DFT results

Nb4NiP in P4/mcc | r2SCAN | resistivity times mean free path along worst axis 20.2 ×10⁻¹⁶ Ω m²
ZrTi2Ga in P4/mmm | r2SCAN | nearest neighbours (Ti–Ti) 2.92 Å | nearest neighbours (Zr–Ga) 2.92 Å
Zr3FeCo8 in R3m | r2SCAN (remark: metallic, and in good metals electrons carry most of the heat) | bulk over shear modulus 2.51 | longitudinal sound speed 5.65 km/s | transverse sound speed 2.88 km/s | mean sound speed 3.23 km/s | Debye temperature 405 K | minimum lattice thermal conductivity 1.1 W/(m K)
Sr4SbP2 in I-42d | r²SCAN+rVV10 | absorption of a small sphere in water (400 to 700 nm) 4.8 μm²/μm³ | absorption of a small sphere in water (700 to 1350 nm) 12 μm²/μm³
Rb2LiPuCl6 in Fm-3m | HSE06 | computed least direct gap 3.74 eV
Ba12Pd5O2 in C2/m | r2SCAN | mean Bader charge (Ba) 1.00 e | mean Bader charge (Pd) -1.80 e | mean Bader charge (O) -1.49 e
Be3Mn4Ge3O12Se in P-43n | r²SCAN+U | net moment 0.0 μB/atom
Ag2Ga2Sn in P4/mbm | r2SCAN | energy of formation 0.2 eV/atom